{"formula": "TaPt2S2Se4", "sg": "P3m1, No. 156", "case": "-1% uniaxial strain along [11-20]", "xc": "MS-B86bl", "density of states within about 0.2 eV of the Fermi level [states/eV per atom]": 0.248}
{"formula": "Fe10Si", "sg": "C2/m, No. 12", "case": "spins ferromagnetic", "xc": "PBEsol", "density of states within about 0.4 eV of the Fermi level [states/eV per atom]": 0.906, "spin polarisation near the Fermi level [%]": 23.81, "largest spin moment on one atom [μB]": 2.172}
{"formula": "LaPdAs", "sg": "P-6m2, No. 187", "xc": "SOGGA", "elastic Debye temperature [K]": 281.5}
{"formula": "FeIr6Al", "sg": "P4/mmm, No. 123", "case": "spins parallel", "xc": "PBEsol", "lattice constant a [Å]": 3.791, "lattice constant c [Å]": 7.612, "density [g/cm³]": 18.76, "mean distance to the nearest neighbour [Å]": 2.663}
{"formula": "InGa3Al3As7", "sg": "R3m", "case": "-2.25% biaxial strain in the (0001) plane, other dimensions held", "xc": "PBEsol", "hole mass (harmonic mean over directions) [m_e]": 0.203, "energy relative to the unstrained cell [meV/atom]": 13.11, "mean in-plane stress, positive in tension [GPa]": -4.175}
{"formula": "Sr2AuCuP2", "sg": "P-6m2, No. 187", "case": "on the lattice of Sr2NiCuP2", "xc": "MS0", "density of states within about 0.2 eV of the Fermi level [states/eV per atom]": 0.265}
{"formula": "CoPtCu5", "sg": "R3m, No. 160", "case": "+2.4% biaxial strain in the (0001) plane", "xc": "r2SCAN", "lattice constant a [Å]": 2.653, "lattice constant c [Å]": 43.22, "density [g/cm³]": 10.81, "mean distance to the nearest neighbour [Å]": 2.535, "shortest distance from Co to its first shell of neighbours [Å]": 2.536, "longest distance from Co to its first shell of neighbours [Å]": 2.653}
{"formula": "MgLa2FeSe6", "sg": "R-3, No. 148", "xc": "PBEsol", "energy of formation [eV per atom]": -1.21}
{"formula": "GeClBr", "sg": "C2/m", "xc": "rev-vdW-DF2", "remark": "doubtful", "hole mass (harmonic mean over directions) [m_e]": 1.676}
{"formula": "LiLaTe2", "sg": "R-3m, No. 166", "xc": "WC", "hole mass (harmonic mean over directions) [m_e]": 0.597}
{"formula": "Rb3AlF6", "sg": "I4/m, No. 87", "xc": "GW (G0W0 from HSE06)", "computed band gap [eV]": 10.70}
{"formula": "C4H20B4Cl2N2O6", "sg": "P-1", "xc": "r²SCAN+D4", "computed band gap [eV]": 4.34}